cobalt monogermanide in Pnma, (001) facet, thickness t = 6.0 Å / r2SCAN meta-GGA / surface energy per unit area: 1.96 J/m2
RbSnCl2I in P-1, (110) facet, thickness t = 13.8 Å / DFT (PBEsol) / surface energy per unit area: 0.09 J/m2
TaPd in P4/mmm, (110) facet, thickness t = 9.8 Å / LDA (VWN) (remark: doubtful: it includes the strain energy of another functional's geometry) / surface energy per unit area: 2.77 J/m2
BaTiS4 in C2/c, (001) facet, thickness t = 11.1 Å / PET-MAD-S 1.6 (machine-learned potential) / surface energy per unit area: 0.30 J/m2
TiCoAl2 in R3m, (11-20) facet, thickness t = 7.1 Å / r2SCAN meta-GGA / surface energy per unit area: 1.43 J/m2
PtNi3 in I4/mmm, (100) facet, thickness t = 7.2 Å / r2SCAN meta-GGA / surface energy per unit area: 2.40 J/m2
Ti2Pd5 in C2/c, (001) surface, 7.1 Å film / r2SCAN meta-GGA / surface energy per unit area: 1.83 J/m2
In3B2PAs4 in Imm2, (100) surface, 3.8 Å film / r2SCAN+SOC (remark: doubtful: it includes the strain energy of another functional's geometry) / surface energy per unit area: 0.40 J/m2
Hf3Rh2CuGaAl2 in Amm2, (010) facet, thickness t = 6.2 Å / DFT (PBEsol) / surface energy per unit area: 2.35 J/m2
LiCrGe2O6 in C2/c, (001) facet, thickness t = 5.1 Å / r2SCAN+rVV10 (remark: doubtful: it includes the strain energy of another functional's geometry) / surface energy per unit area: 1.60 J/m2
Pt3In8Ga in Pm-3m, (111) facet, thickness t = 7.4 Å / r2SCAN+SOC (remark: doubtful: it includes the strain energy of another functional's geometry) / surface energy per unit area: 0.76 J/m2
Al2B2P3As in P3m1, (11-20) facet, thickness t = 5.3 Å / r2SCAN meta-GGA / surface energy per unit area: 0.61 J/m2
Ba2Rh in P42/mnm, (110) surface, 10.1 Å film / r2SCAN meta-GGA / surface energy per unit area: 0.33 J/m2
AgAlO2 in I-42d, (110) surface, 7.0 Å film / DFT-LDA (remark: doubtful: it includes the strain energy of another functional's geometry) / surface energy per unit area: 1.59 J/m2
TiMoAl2 in Imm2, (010) facet, thickness t = 10.5 Å / r2SCAN meta-GGA / surface energy per unit area: 1.99 J/m2
Ag4Cu in P4/nmm, (100) facet, thickness t = 11.4 Å / r2SCAN+D3(BJ) / surface energy per unit area: 1.55 J/m2